Computed values

HfO2 (monoclinic, P21/c), epitaxially strained to the (101) plane of the polar phase at 0% biaxial strain, in its own lowest-energy orientation by LDA (remark: not checked against measurements; the monoclinic phase is strongly distorted) → mean optical permittivity 4.95
polar Pca2₁ Hf0.5Zr0.5O2 containing Ga on 12.5% of cation sites together with compensating O-site vacancies on 3.12% of O sites, σ = 0, single SQS configuration, Hf14Zr14Ga4O62 by PBEsol (remark: not checked against measurements) → mean optical permittivity 5.15
tetragonal (P42/nmc) ZrO2 with Si on 6.25% of the cation sites and Ce on 6.25% of the cation sites, stress-free, one quasi-random Zr28Si2Ce2O64 cell by r2SCAN+rVV10 (remark: not checked against measurements; the tetragonal cell is distorted, and is tetragonal only on average; the cell is held, and may deform if free) → mean optical permittivity 5.09
polar Pca2₁ HfO2 containing Tb on 12.5% of cation sites together with compensating O-site vacancies on 3.12% of O sites, σ = 0, single SQS configuration, Hf28Tb4O62 by r²SCAN (remark: not checked against measurements) → mean optical permittivity 4.59
polar orthorhombic (Pca21) HfO2 with Mo on 6.25% of the cation sites and compensating vacancies on 3.12% of the cation sites, stress-free, one quasi-random Hf29Mo2O64 cell by PBEsol (remark: not checked against measurements) → mean optical permittivity 5.40
tetragonal (P42/nmc) HfO2 with Pb on 3.12% of the cation sites and compensating vacancies on 1.56% of the O sites, stress-free, one quasi-random Hf31PbO63 cell by r²SCAN (remark: not checked against measurements; the tetragonal cell is distorted, and is tetragonal only on average) → mean optical permittivity 4.77
tetragonal (P42/nmc) Hf0.5Zr0.5O2 doped with Si on 3.12% of the cation sites, plus uncompensated vacancies on 3.12% of the O sites, σ = 0, single SQS configuration, Zr16Hf15SiO62 by HSE06 (remark: not checked against measurements; the tetragonal cell is distorted, and is tetragonal only on average) → mean optical permittivity 4.90
tetragonal (P42/nmc) HfO2 with Pb on 6.25% of the cation sites and compensating vacancies on 3.12% of the O sites, stress-free, one quasi-random Hf30Pb2O62 cell by r2SCAN+rVV10 (remark: not checked against measurements; the tetragonal cell is distorted, and is tetragonal only on average) → mean optical permittivity 4.81
P21/c Hf0.5Zr0.5O2 co-doped with 6.25% Gd and 3.12% Ce on the cation sublattice, charge-compensated by vacancies on 1.56% of O sites, σ = 0, single SQS configuration, Zr15Hf14Gd2CeO63 by HSE06 (remark: not checked against measurements) → mean optical permittivity 4.36
P42/nmc HfO2 containing 6.25 cation% Sc, compensating O vacancies on 1.56% and further uncompensated O vacancies on 3.12% of the O sites, σ = 0, single SQS configuration, Hf30Sc2O61 by r²SCAN (remark: not checked against measurements; the tetragonal cell is distorted, and is tetragonal only on average) → mean optical permittivity 4.99
HfO2:V,N (P21/c monoclinic) with 6.25% cation-site V and 3.12% anion-site N, σ = 0, single SQS configuration, Hf30V2O62N2 by r²SCAN (remark: not checked against measurements) → mean optical permittivity 4.75
polar Pca2₁ HfO2 containing Cr on 12.5% of cation sites together with compensating O-site vacancies on 3.12% of O sites, σ = 0, single SQS configuration, Hf28Cr4O62 by HSE06 (remark: not checked against measurements) → mean optical permittivity 4.45
tetragonal (P42/nmc) HfO2 with Ba on 3.12% of the cation sites and compensating vacancies on 1.56% of the O sites, clamped to the polar phase's (111) plane at -3% biaxial strain, in its own lowest orientation, one quasi-random Hf31BaO63 cell by r2SCAN+rVV10 (remark: not checked against measurements; the tetragonal cell is distorted, and is tetragonal only on average) → mean optical permittivity 4.71
monoclinic HfO2 (P21/c) alloyed with Sc and Ta at 6.25% and 6.25% of the metal sites, respectively, σ = 0, single SQS configuration, Hf28Sc2Ta2O64 by LDA (remark: not checked against measurements) → mean optical permittivity 5.06
monoclinic ZrO2, space group P21/c, with Ge substituted on 3.12% of the cation sublattice, σ = 0, single SQS configuration, Zr31GeO64 by r²SCAN (remark: not checked against measurements) → mean optical permittivity 4.83
P42/nmc tetragonal Hf0.5Zr0.5O2, Ni on 6.25% of cation sites, compensating O vacancies on 3.12% of O sites, σ = 0, single SQS configuration, Hf15Zr15Ni2O62 by r²SCAN (remark: not checked against measurements; the tetragonal cell is distorted, and is tetragonal only on average) → mean optical permittivity 4.86
polar orthorhombic (Pca21) Hf0.5Zr0.5O2 with In on 12.5% of the cation sites and compensating vacancies on 3.12% of the O sites, stress-free, one quasi-random Hf14Zr14In4O62 cell by LDA (remark: not checked against measurements; the polar phase is strongly distorted) → mean optical permittivity 5.24
P42/nmc tetragonal HfO2, Ca on 3.12% of cation sites, compensating O vacancies on 1.56% of O sites, on a (001) polar-phase template at -1% epitaxial strain, in its own energetically favored orientation, one Hf31CaO63 quasirandom configuration by r²SCAN (remark: not checked against measurements; the tetragonal cell is distorted, and is tetragonal only on average) → mean optical permittivity 4.66
yttrium and niobium co-doped tetragonal-phase HfO2 (P42/nmc), at 6.25% and 6.25% of cation sites, respectively, σ = 0, single SQS configuration, Hf28Y2Nb2O64 by PBEsol (remark: not checked against measurements; the tetragonal cell is distorted, and is tetragonal only on average; the cell is held, and may deform if free) → mean optical permittivity 5.21
monoclinic Y:HfO2 (space group P21/c) with 6.25% Y on the cation sublattice, 1.56% compensating vacancies on the O sublattice and sequential dopant filling of adjacent cation layers perpendicular to the polar phase's c axis, σ = 0, Hf30Y2O63 supercell by PBEsol (remark: not checked against measurements) → mean optical permittivity 4.87
monoclinic HfO2 (P21/c) alloyed with Al and Nb at 3.12% and 3.12% of the metal sites, respectively, σ = 0, single SQS configuration, Hf30AlNbO64 by PBEsol (remark: not checked against measurements) → mean optical permittivity 4.99
P42/nmc tetragonal ZrO2, Y on 12.5% of cation sites, compensating O vacancies on 3.12% of O sites, on a (001) polar-phase template at +2% epitaxial strain, in its own energetically favored orientation, one Zr28Y4O62 quasirandom configuration by LDA (remark: not checked against measurements; the tetragonal cell is distorted, and is tetragonal only on average) → mean optical permittivity 5.25
P42/nmc tetragonal ZrO2, Ba on 3.12% of cation sites, compensating O vacancies on 1.56% of O sites, on a (111) polar-phase template at -3% epitaxial strain, in its own energetically favored orientation, one Zr31BaO63 quasirandom configuration by LDA (remark: not checked against measurements; the tetragonal cell is distorted, and is tetragonal only on average) → mean optical permittivity 5.37
charge-compensated Al/Y co-doped polar orthorhombic ZrO2 (Pca2_1) with Al on 3.12% and Y on 3.12% of cation sites and vacancies on 1.56% of O sites, σ = 0, single SQS configuration, Zr30AlYO63 by HSE06 (remark: not checked against measurements) → mean optical permittivity 4.57